Calculations on BiSO [I4/mmm] with DD-RSH-CAM yield a calculated widest gap near the Fermi level of 1.102 eV and a calculated gap between filled and empty levels of 1.102 eV.

With LDA, we obtain for CaMgP [I4/mmm] (remark: without LO-TO splitting) a highest zone-center phonon frequency of 314 cm-1.

With r²SCAN, we obtain for intermetallic RuRhPtAl3 [Amm2] a formation energy of -1.05 eV/atom.

Calculations on intermetallic Au3Ag2In [P-6m2] with HSE06 yield a density of states within about 0.4 eV of the Fermi level of 0.247 states/eV per atom.

Calculations on intermetallic Mg3Ru2Ga3 [P-62m] with HSE06 yield a density of states within about 0.4 eV of the Fermi level of 0.373 states/eV per atom.

With LAK, we obtain for Pb7Sn2 [P-31m] a formation energy of 0.08 eV/atom.

With HSE06, we obtain for a neutral zirconium-on-cobalt antisite defect (Zr_Co) in intermetallic Zr3Co2In3 [P31m] (vs. pure elements, 24 atoms/cell) (remark: doubtful: it includes the strain energy of another functional's geometry) a formation energy of 2.22 eV.

Calculations on the (001) surface plane of intermetallic Au5Ag2 [C2/c] (11.2 Å thick) with rev-vdW-DF2 (remark: doubtful: it includes the strain energy of another functional's geometry) yield a surface energy of 1.26 J/m2.

With DD-RSH-CAM, we obtain for a neutral W vacancy (next to 3 S and 3 Te) in W2STe3 [Pmn21] (24-atom cell) (remark: doubtful) a calculated widest gap near the Fermi level of 0.436 eV and a calculated gap between filled and empty levels of 0.436 eV.

With MS1, we obtain for the neutral palladium self-interstitial (Pd_i) in intermetallic PdIn2 [I4/mcm] (supercell size: 24 atoms) a density of states within about 0.4 eV of the Fermi level of 0.400 states/eV per atom.

Calculations on In substituting for Ge in Sr2GeO4 [Fddd] (1 in 4) with HSE06 yield a calculated widest gap near the Fermi level of 3.817 eV, a calculated gap between filled and empty levels of 0.879 eV, a net spin moment of the cell of 1 μB and a largest spin moment on one atom of 0.234 μB.

With r²SCAN, we obtain for Mn substituting for Y in β-Y2Si2O7 [C2/m] (1 in 6) a substitution energy of 5.80 eV.